the gas-phase dissociative ionization e⁻ + SnMe3(NC4H8) → SnMe2(NC4H8)⁺ + CH3 + 2 e⁻, ligand: pyrrolidino / B2GP-PLYP-D3(BJ)//ωB97X-D3(BJ) (remark: not checked against measurements) / thermochemical reaction threshold ΔE(0 K): 8.60 eV
gas-phase dissociative ionization e⁻ + MoCp(allyl)(CO) → MoCp(CO) + allyl⁺ + 2 e⁻ / B2GP-PLYP-D3(BJ)//ωB97X-D3(BJ) (remark: not checked against measurements; a ground state's spin is unsure; spin-contaminated) / thermochemical reaction threshold ΔE(0 K): 11.60 eV
dissociation of an isolated GeFI2 molecule into GeI2 and F⁻ upon capture of a free electron / PBE0-D3(BJ)//ωB97X-D3(BJ) (remark: not checked against measurements) / thermochemical reaction threshold ΔE(0 K): 0.18 eV
fragmentation of a free CoBr molecule into atomic cobalt and the Br⁻ anion upon electron capture / CCSD(T)//ωB97X-D3(BJ) (remark: not checked against measurements) / thermochemical reaction threshold ΔE(0 K): 0.24 eV